crystal, symmetry, case, method, result
double perovskite Sr2InNbO6, P2_1/c, -, hybrid DFT (HSE06), theoretical band-gap energy 5.28 eV
cesium nickel chloride (Cs2NiCl4), I4/mmm, -, DFT-PBE, mass per unit volume 3.61 g/cm^3; ΔE vs. competing phases 33 meV/atom; atomisation energy per atom 3.14 eV atom⁻¹
YScPt2 intermetallic, Pmmn, pair: Sc Y, a learned potential, "ML-potential energy change for the most favourable interchange of two atoms (ML-relaxed cells, not DFT-relaxed) -0.08 eV; MLIP energy of the most stable alternative ordering relative to the crystal (smallest cells, or any cell if clearly below the crystal, relaxed with the MLIP but not DFT) -22 meV/atom"
thallium platinum sulfide (Tl2PtS2), Immm, -, hybrid DFT (HSE06), theoretical band-gap energy 0.17 eV
silver barium lead selenide (Ag2BaPbSe4), I222, -, DFT (r2SCAN), net magnetic moment μ 0.00 μ_B/atom
ABW-type CsAlSiO4, -, -, r2SCAN0, theoretical minimum direct band gap 7.56 eV; mass per unit volume 3.70 g/cm^3; ΔE vs. competing phases -54 meV/atom
beryllium scandium fluoride (Be2ScF7), Cmmm, -, DFT-PBE, net magnetic moment μ 0.00 μ_B/atom
PtAu7In2 intermetallic, Amm2, -, DFT (r2SCAN), net magnetic moment μ 0.00 μ_B/atom